[strained cells' levels (r2SCAN, without spin-orbit coupling)] InAlO3 (space group P63/mmc): conduction-band deformation potential = 6.6 eV
[Meep, on r2SCAN] Ga7Ge2 (space group P-31m): WGP ER (λ = 248 nm) = 20.4 dB, wire-grid transmittance T at λ = 248 nm = 74 %
[r2SCAN+rVV10] Bi3PS2 (space group C2/c): resistivity–MFP product = 16.3 10⁻¹⁶ Ω m², ρ0λ along the optimal transport axis = 11.6 10⁻¹⁶ Ω m², ρ0λ along the worst transport axis = 21.9 10⁻¹⁶ Ω m², charge-current spin polarization Pj (majority spin positive) = 0.00 %
[r2SCAN, from the optical spectrum] Fe2Co2Al7 (space group C2/m): plasma frequency of the conduction electrons = 3.47 eV
[r²SCAN] Na2VO3 (space group Pnma): density = 3.31 g/cm3, energy relative to competing phases = 29 meV per atom, crystal binding energy relative to isolated atoms = 4.89 eV atom⁻¹
[r²SCAN] CdZn4Te5 (space group P3m1): enthalpy of formation = -0.6 eV atom⁻¹
[r²SCAN] Tb2Os2Al (space group Immm): enthalpy of formation = -0.4 eV atom⁻¹
[r²SCAN] CdAl4As4Se (space group R3m), (11-20) surface: ionization energy = 5.7 eV